Computed values

Crystal & Space group & System & Functional & Result \\
\hline
USr$_2$Rb$_3$O$_6$ & C2/m & absolute temperature 300 K & r2SCAN+U & lattice thermal conductivity 3.0 W/(m K); isotopically pure lattice thermal conductivity 3.0 W/(m K); lattice thermal conductivity in 100 nm grains 2.3 W/(m K); lattice thermal diffusivity 1.5 mm²/s; isochoric heat capacity 1.96 MJ/(m³ K); heat capacity weighted anharmonic linewidth percent of frequency 2.3 \\
BaBePO$_4$F & Cc & absolute temperature 600 K & r2SCAN & lattice thermal conductivity 1.3 W/(m K); isotopically pure lattice thermal conductivity 1.3 W/(m K); lattice thermal conductivity in 100 nm grains 1.2 W/(m K); lattice thermal diffusivity 0.46 mm²/s; isochoric heat capacity 2.88 MJ/(m³ K); heat capacity weighted anharmonic linewidth percent of frequency 4.5 \\
AgYBaO$_3$ & P2$_1$/m & absolute temperature 300 K & r2SCAN & lattice thermal conductivity (a) 2.7 W/(m K); lattice thermal conductivity (b) 3.6 W/(m K); lattice thermal conductivity (c) 3.1 W/(m K) \\
GaMg$_2$PN$_4$ & Pmn2$_1$ & absolute temperature 300 K & r2SCAN & lattice thermal conductivity (a) 47 W/(m K); lattice thermal conductivity (b) 33 W/(m K); lattice thermal conductivity (c) 50 W/(m K) \\